DFT results

In2Au2CuCo in C2/m; r²SCAN; volume: 19 Å³ per atom
Al2GaPdLa, film with its surfaces parallel to the (100) planes, ~9 Å slab cut parallel to {100} of the tetragonal parent structure, with Tl occupying the outermost Al sites; r²SCAN; density of states within about 0.2 eV of the Fermi level: 0.599 states/eV per atom
SnPd2Pt2, film with its surfaces parallel to the (100) planes, ~9 Å slab cut parallel to {100} of the tetragonal parent structure, with Cu occupying the outermost Pd sites; BEEF-vdW; density of states within about 0.2 eV of the Fermi level: 0.483 states/eV per atom
WB in C2/c, In substituting for W, 1 in 14; LDA (remark: doubtful: it includes the strain energy of another functional's geometry); substitution energy: 4.1 eV
Sn3Zn5Sr2 in Cmm2, barium substituting for strontium (BaSr) (next to 4 Sn and 12 Zn), sublattice concentration 1/6; BEEF-vdW; density of states within about 0.4 eV of the Fermi level: 0.298 states/eV per atom
(11-20)-oriented PdPt2Co surface in R-3m, 6.8 Å thick film; HSE12; work function: 4.8 eV
Sb2SeTe2, neutral vacant antimony site (VSb) (next to 2 Se and 4 Te) in a sheet, 20-atom cell, chemical potentials of the pure elements; rVV10 (remark: doubtful: it includes the strain energy of another functional's geometry); defect formation energy: 1.8 eV
CuRhIrSi in F-43m, lithium substituting for copper (LiCu), sublattice concentration 1/8; SevenNet-0 (machine-learned potential); substitution energy: -1.3 eV
B2 RuV in Pm-3m, manganese substituting for vanadium (Mn_V), Mn doping level: 6.25%; r²SCAN+rVV10 (remark: doubtful: the cells may be in different spin or electronic states, so their differences needn't come from the stated change); density of states within about 0.4 eV of the Fermi level: 0.954 states/eV per atom
Ga3V5 in I-4m2, neutral hydrogen at an interstitial site (H_i), simulation box of 32 atoms; HSE06; density of states within about 0.4 eV of the Fermi level: 0.417 states/eV per atom
(010)-oriented AlAg4Au surface in Cmmm, 6.3 Å thick film; r²SCAN; surface energy: 1.1 J/m²
Sc5Se4 in I4/m; TM; density of states within about 0.4 eV of the Fermi level: 0.822 states/eV per atom
stannite-type ZnCu2GeTe4, magnesium substituting for zinc (MgZn), sublattice concentration 1/4; HSE06 (remark: doubtful); computed widest gap near the Fermi level: 0.474 eV
AcNaTe2 in R-3m, neutral actinium self-interstitial (Ac_i), 28-atom cell, chemical potentials of the pure elements; r²SCAN (remark: doubtful: a label or description may not fit the structure that was computed); defect formation energy: 0.9 eV
Pd3Au2AgSn6 in C2/m, (100) surface, 19.8 Å film; GGA-PBEsol; surface energy: 1.0 J/m²
Al4Ti2Hf in I4/mmm, lead substituting for aluminum (PbAl), sublattice concentration 1/16; LDA (remark: doubtful: it includes the strain energy of another functional's geometry); substitution energy: 0.8 eV